1. 2H-MoSe2 in P63/mmc, Hf on Mo's site: HSE06 (remark: spin-orbit coupling matters here, and is left out; less sure for a partly filled d or f shell; a lower state may be missing) (−/0) charge transition level above the VBM 0.26 eV, (−/0) charge transition level below the CBM 1.16 eV
2. zinc-blende carborundum, gold atom occupying a carbon lattice site: G₀W₀@r²SCAN + r²SCAN relaxation energies (remark: spin-orbit coupling matters here, and is left out; less sure for a partly filled d or f shell; an unsure finite-size correction; not converged with the cell's size; not checked against measurements) (2+/3+) charge transition level above the VBM 1.29 eV
3. zinc-blende indium monoarsenide, hafnium atom occupying an indium lattice site: r²SCAN+rVV10 with HSE06 band edges + a hydrogenic model with r²SCAN's band mass (remark: spin-orbit coupling matters here, and is left out; less sure for a partly filled d or f shell; this method missed its lab check) (0/+) charge transition level above the VBM 0.42 eV, (0/+) charge transition level below the CBM 0.00 eV
4. monoclinic zirconium(IV) oxide in P2$_{1}$/c, no. 14, palladium atom occupying a zirconium lattice site: G₀W₀@r²SCAN + r²SCAN relaxation energies (remark: less sure for a partly filled d or f shell; an unsure finite-size correction; the host's gap may be too narrow; not converged with the cell's size; not checked against measurements) (4−/3−) charge transition level above the VBM 4.76 eV
5. orthorhombic Si$_{2}$ON$_{2}$ (disilicon dinitride oxide) in Cmc2$_{1}$, no. 36, arsenic atom occupying a silicon lattice site: DD-RSH-CAM (remark: the host's gap may be too wide; this method missed its lab check) (−/+) charge transition level above the VBM 4.88 eV, (−/+) charge transition level below the CBM 3.23 eV, (3−/−) charge transition level above the VBM 6.77 eV, (3−/−) charge transition level below the CBM 1.34 eV
6. baddeleyite-type hafnium(IV) oxide, interstitial boron, total magnetization (μB): 0 for q = -1, 1 for q = -2: HSE06 (remark: one charge is never the lowest (negative U)) (2−/−) charge transition level above the VBM 5.10 eV, (2−/−) charge transition level below the CBM 0.62 eV
7. substitutional Se on the Hf site in freestanding 1T-HfSe$_{2}$ monolayer: r²SCAN+rVV10+SOC (remark: one charge is never the lowest in HSE06 (negative U); such values missed their lab check) (−/0) charge transition level above the VBM 1.12 eV, (−/0) charge transition level below the CBM -0.33 eV, (0/-1) transition level referenced to vacuum -4.60 eV, (2−/−) charge transition level above the VBM 0.95 eV, (2−/−) charge transition level below the CBM -0.16 eV, (-1/-2) transition level referenced to vacuum -4.77 eV
8. rhombohedral ZnInGaO$_{4}$ (IGZO) in R3m, no. 160, phosphorus atom occupying an oxygen lattice site, Wyckoff 3a site, 3-fold coordinated by Ga, mean neighbour distance 1.91 Å: r²SCAN with HSE06 band edges (remark: a lower state may be missing; a charge may not be stable; the host's gap may be too narrow; this method missed its lab check) (−/+) charge transition level above the VBM 2.96 eV, (−/+) charge transition level below the CBM 0.06 eV
9. β-Ga2O3 in C2/m, As on Ga's site, in its lowest form at each charge: HSE06 (remark: its two charges lie on unlike sites or axes; not checked against measurements) (0/2+) charge transition level above the VBM 3.13 eV, pressure derivative of the (+2/0) level position above the valence-band maximum 24 meV/GPa, rate of change with pressure of E$_{C}$ − E$_{T}$ for the (+2/0) level 22 meV/GPa
10. an adatom of F on free-standing monolayer 1T-ZrS2: r²SCAN+rVV10+SOC (remark: a shallow level, mostly set by the cell's size; depends on the cell's size; one charge is never the lowest in HSE06 (negative U); such values missed their lab check) (−/0) charge transition level above the VBM 0.20 eV, (−/0) charge transition level below the CBM 1.30 eV, (0/-1) transition level referenced to vacuum -6.56 eV
11. vacancy of As beside a vacancy of As in free-standing monolayer arsenene (buckled honeycomb): r²SCAN+rVV10+SOC (remark: its spin or shape changed in this method; a lower state was found; such values missed their lab check) (0/+) charge transition level above the VBM -0.96 eV, (0/+) charge transition level below the CBM 2.75 eV, (+1/0) transition level referenced to vacuum -6.50 eV
12. elemental silicon-I, interstitial boron, ground-state configuration in each charge state: r²SCAN (−/+) charge transition level above the VBM 0.63 eV, pressure derivative of the (+1/-1) level position above the valence-band maximum 13 meV/GPa, rate of change with pressure of E$_{C}$ − E$_{T}$ for the (+1/-1) level -31 meV/GPa
13. a-SiOₓ, x = 1.5, with a single Al interstitial, energetically preferred site of each cell, arithmetic mean over cells: r²SCAN (remark: not checked against measurements; the glass is a bond-switching model) (0/+) charge transition level above the VBM 1.31 eV
14. As on S's site in free-standing monolayer 1T-SnS2: dielectric-dependent range-separated hybrid r²SCAN (remark: the defect holds the carrier little better than the perfect sheet does; the same atoms are lower as another defect; a charge is only barely stable; such values missed their lab check) (+/2+) charge transition level above the VBM 0.60 eV, (+/2+) charge transition level below the CBM 2.98 eV, (+2/+1) transition level referenced to vacuum -7.42 eV
15. alpha-quartz silicon(IV) oxide, palladium atom occupying a silicon lattice site, total magnetic moment 2 μB for q = 0 and 1 μB for q = -1, metastable configuration at q = -1: DD-r²SCAN (remark: the spin is unsure; a lower state was found) (−/0) charge transition level above the VBM 4.25 eV, (−/0) charge transition level below the CBM 6.33 eV
16. wurtzite gallium mononitride in P6$_{3}$mc, no. 186, vacant gallium site, total magnetization (μB): 3 for q = 0, 2 for q = -1: HSE06 (remark: the spin is unsure) (−/0) charge transition level above the VBM 1.42 eV, (−/0) charge transition level below the CBM 1.79 eV
17. an extra Tl atom in amorphous SiO2, mean over cells' lowest sites: HSE06 on r²SCAN geometries (remark: not checked against measurements; a learned potential made the glass) (0/+) charge transition level above the VBM 5.98 eV
18. HfZrO4 in Pc, Au on Hf's site, an ordered alloy, in its lowest form at each charge: HSE06 (remark: not checked against measurements) (−/0) charge transition level above the VBM 1.48 eV, pressure derivative of the (0/-1) level position above the valence-band maximum -2 meV/GPa, rate of change with pressure of E$_{C}$ − E$_{T}$ for the (0/-1) level 13 meV/GPa
19. free-standing 2H-WSe$_{2}$ monolayer with an adsorbed Ni atom: r²SCAN+rVV10 (remark: such values missed their lab check) (0/+) charge transition level above the VBM -0.13 eV, (0/+) charge transition level below the CBM 1.83 eV, (+1/0) transition level referenced to vacuum -5.48 eV
20. fluorite calcium difluoride, scandium atom occupying a calcium lattice site: DD-RSH-CAM (remark: less sure for a partly filled d or f shell; the host's gap may be too wide; this method missed its lab check) (0/+) charge transition level above the VBM 10.41 eV, (0/+) charge transition level below the CBM 2.93 eV, (2−/0) charge transition level above the VBM 12.38 eV, (2−/0) charge transition level below the CBM 0.97 eV, (3−/2−) charge transition level above the VBM 12.81 eV, (3−/2−) charge transition level below the CBM 0.53 eV
21. W on Mo's site beside a vacancy of Te in free-standing monolayer 2H-MoTe2: r²SCAN+rVV10 (remark: such values missed their lab check) (−/0) charge transition level above the VBM 0.99 eV, (−/0) charge transition level below the CBM 0.19 eV, (0/-1) transition level referenced to vacuum -4.09 eV
22. beta-trisilicon tetranitride in P6$_{3}$/m, no. 176, phosphorus atom occupying a silicon lattice site paired with a phosphorus atom occupying a silicon lattice site, ground-state configuration in each charge state: HSE06 (remark: not checked against measurements) (2−/0) charge transition level above the VBM 4.59 eV, pressure derivative of the (0/-2) level position above the valence-band maximum 17 meV/GPa, rate of change with pressure of E$_{C}$ − E$_{T}$ for the (0/-2) level -3 meV/GPa
23. alpha-aluminum(III) oxide in R$\bar{3}$c, no. 167, interstitial rhodium, total magnetization (μB): 1 for q = +2, 2 for q = +1: DD-r²SCAN (+/2+) charge transition level above the VBM 4.80 eV, (+/2+) charge transition level below the CBM 5.35 eV
24. diamond-cubic Ge in Fd-3m, Cu on Ge's site, in its lowest form at each charge: HSE06 (remark: the spin is unsure) (2−/−) charge transition level above the VBM 0.37 eV, pressure derivative of the (-1/-2) level position above the valence-band maximum 17 meV/GPa, rate of change with pressure of E$_{C}$ − E$_{T}$ for the (-1/-2) level 34 meV/GPa; vs experiment: Ge (Fd-3m): defect level above the valence band 333 meV (for Cu, substitutional Cu acceptor, -/2- transition, enthalpy)